Simulation summary

Crystal & Symmetry & Case & Method & Remark & Result \\
\hline
rhombohedral TaSi5C6 & R3, #146 & - & rev-vdW-DF2 & doubtful & density of states within about 0.4 eV of the Fermi level 0.218 states/eV per atom \\
tetragonal Ti-Co-Ta compound TiCo2Ta & P4/mmm, #123 & +3.6% shear strain between [001] and [110] & DFT (PBEsol) & - & density of states within about 0.4 eV of the Fermi level 1.093 states/eV per atom; largest spin moment on one atom 0.820 μB; energy relative to the unstrained cell 3.978 meV/atom; shear stress 2.610 GPa \\
monoclinic hafnium tantalum oxide (HfTaO4) & P21/c, #14 & - & TPSS & doubtful & density of states within about 0.4 eV of the Fermi level 0.464 states/eV per atom \\
monoclinic SbAs & P2/m, #10 & - & DFT (PBEsol) & - & density of states within about 0.4 eV of the Fermi level 0.220 states/eV per atom; energy relative to the R3m order 34.86 meV/atom \\
HfTi5N6 & P-31m & on the lattice of HfMo5N6 & DFT-LDA & - & density of states within about 0.4 eV of the Fermi level 0.610 states/eV per atom \\
trigonal ordered Sn0.25Si1.25Ge0.5C & P3m1, #156 & -1% uniaxial strain along [1-100] & vdW-DF-cx & - & density of states within about 0.4 eV of the Fermi level 0.167 states/eV per atom \\
monoclinic niobium tin oxide (NbSnO4) & P2/c, #13 & - & DFT (PBE) & - & density of states within about 0.4 eV of the Fermi level 0.276 states/eV per atom \\
W2Ti2C3Si & P-3m1 & - & PW91 & - & density of states within about 0.4 eV of the Fermi level 0.397 states/eV per atom \\
monoclinic platinum cobalt nickel silicide (PtCo2NiSi8) & C2/m, #12 & - & r2SCAN meta-GGA & - & density of states within about 0.4 eV of the Fermi level 0.185 states/eV per atom \\
trigonal tin silicide (SnSi11) & P3m1, #156 & - & rSCAN & - & density of states within about 0.4 eV of the Fermi level 0.057 states/eV per atom \\
orthorhombic titanium niobium oxide (TiNbO4) & Pmma, #51 & -2.25% uniaxial strain along [010], other dimensions held & SCAN & doubtful: the average over energy may be far from the value at the Fermi level itself, and can even change the other way & density of states within about 0.4 eV of the Fermi level 0.591 states/eV per atom \\
trigonal ordered ScTe0.5Se0.5 & P3m1, #156 & - & vdW-DF2 & doubtful: the average over energy may be far from the value at the Fermi level itself, and can even change the other way & density of states within about 0.4 eV of the Fermi level 0.609 states/eV per atom \\
trigonal molybdenum chromium nitride (Mo7CrN8) & P3m1, #156 & +1.2% biaxial strain in the (0001) plane & WC & doubtful: the average over energy may be far from the value at the Fermi level itself, and can even change the other way & density of states within about 0.4 eV of the Fermi level 0.428 states/eV per atom \\
monoclinic hafnium zirconium titanium nitride (Hf2Zr3TiN6) & Cm, #8 & +0.5% biaxial strain in the (001) plane & DFT (PBEsol) & - & density of states within about 0.4 eV of the Fermi level 0.352 states/eV per atom; energy relative to the unstrained cell 0.905 meV/atom; mean in-plane stress, positive in tension 2.752 GPa \\
tetragonal Na-Mn-Zn-Bi compound Na2MnZnBi2 & P-4m2, #115 & - & DFT (PBE) & doubtful & density of states within about 0.4 eV of the Fermi level 0.095 states/eV per atom \\
MgCo6Si6 & P6/mmm & - & DFT (PBE) & - & density of states within about 0.4 eV of the Fermi level 0.463 states/eV per atom \\
orthorhombic calcium manganese oxide (Ca2Mn2O5) & Pbam, #55 & - & r2SCAN meta-GGA & not the ground state & density of states within about 0.4 eV of the Fermi level 0.047 states/eV per atom; spin polarisation near the Fermi level 99.99 % \\
orthorhombic zirconium nickel zinc germanide (Zr2Ni2ZnGe) & Amm2, #38 & -1% uniaxial strain along [010] & DFT (PBEsol) & - & density of states within about 0.4 eV of the Fermi level 1.021 states/eV per atom; largest spin moment on one atom 0.000 μB \\
WTiMo2Te8 & Pmm2 & -0.75% uniaxial strain along [100] & rev-vdW-DF2 & - & density of states within about 0.4 eV of the Fermi level 0.451 states/eV per atom; energy relative to the unstrained cell 0.508 meV/atom; uniaxial stress, positive in tension -0.687 GPa \\
orthorhombic lanthanum ruthenium boride (La3Ru8B6) & Fmmm, #69 & - & r2SCAN meta-GGA & - & density of states within about 0.4 eV of the Fermi level 0.647 states/eV per atom \\
In3Cu5O4 & C2/m & at 5 GPa & DFT (PBE) & - & density of states within about 0.4 eV of the Fermi level 0.143 states/eV per atom \\
orthorhombic Nb-Co-Cu-Ag compound Nb2Co2CuAg & Pmma, #51 & +1.5% shear strain between [100] and [010] & WC & - & density of states within about 0.4 eV of the Fermi level 1.288 states/eV per atom; spin polarisation near the Fermi level -2.94 %; largest spin moment on one atom 0.532 μB \\
MnFe4B2P & I4/mcm & - & MS2 & - & density of states within about 0.4 eV of the Fermi level 0.529 states/eV per atom; spin polarisation near the Fermi level -12.25 %; largest spin moment on one atom 2.407 μB \\
orthorhombic zirconium platinum cobalt germanide (ZrPtCo5Ge6) & Cmm2, #35 & - & DFT (PBEsol) & - & density of states within about 0.4 eV of the Fermi level 0.675 states/eV per atom \\
VO2 & Imma & spins alternating (100) planes & DFT (PBEsol) & - & density of states within about 0.4 eV of the Fermi level 0.417 states/eV per atom; largest spin moment on one atom 0.900 μB; energy relative to the ferromagnetic start 36.69 meV per V atom \\
monoclinic B2NAs & Pm, #6 & +1.5% shear strain between [001] and [010] & optB88-vdW & - & density of states within about 0.4 eV of the Fermi level 0.113 states/eV per atom \\
monoclinic Pb3Ge7C2 & Cm, #8 & on the lattice of Sn3Ge7C2 & DFT (PBE) & - & density of states within about 0.4 eV of the Fermi level 0.289 states/eV per atom \\
W3HfSe6Te2 & P3m1 & - & DFT-LDA & - & density of states within about 0.4 eV of the Fermi level 0.143 states/eV per atom \\
rhombohedral Sb & - & - & r2SCAN meta-GGA & doubtful & density of states within about 0.4 eV of the Fermi level 0.128 states/eV per atom; energy relative to the Pm-3m structure -84.23 meV/atom \\
cubic vanadium gallium sulfide (V4GaS8) & F-43m, #216 & - & DFT (PBEsol) & doubtful: the average over energy may be far from the value at the Fermi level itself, and can even change the other way & density of states within about 0.4 eV of the Fermi level 0.413 states/eV per atom; spin polarisation near the Fermi level -25.51 % \\
monoclinic ordered Hf0.5Zr0.5NbO4 & Pm, #6 & +1.5% uniaxial strain along [001] & DFT (PBEsol) & doubtful & density of states within about 0.4 eV of the Fermi level 0.416 states/eV per atom \\
orthorhombic Ni2CoGeSi2 & Pmm2, #25 & at 4 GPa & DFT (PBE) & - & density of states within about 0.4 eV of the Fermi level 0.341 states/eV per atom \\